HfAgIn (P6₃/mmc) by DFT-PBEsol → elastic constant C33 181.6 GPa, elastic constant C44 50.27 GPa, intraband plasma frequency ωp (isotropic average) 4.809 eV, bare in-plane plasma frequency ωp,ab 3.150 eV, Drude ħω_p (c-axis component) 7.040 eV, ⟨ρλ⟩ (orientational average) 10.70 10⁻¹⁶ Ω m²